| Compound | Symmetry | Method | Computed bandgap [eV] |
|---|---|---|---|
| tetragonal TiVGe | I4/mmm, No. 139 | rev-vdW-DF2 | 0.00 |